Calculated properties

## ordered Ga₀.₅Al₀.₅N in P3m1, trigonal, -0.5% biaxial strain in the (0001) plane
DFT-PBE results
calculated band gap E_g: 2.74 eV

## Ta₃Al₃C₅ in P6₃/mmc, hexagonal
PW91 results
calculated band gap E_g: 0.00 eV

## HfZr2TiO8 in C222
DFT-PBEsol results
calculated band gap E_g: 3.03 eV

## SiO₂ in P6₂22, hexagonal, +1.2% biaxial strain in the (0001) plane
DFT (LDA) results
calculated band gap E_g: 5.47 eV
experiment: unstrained SiO2 (amorphous, fused silica): band gap 9.0 eV (298 K)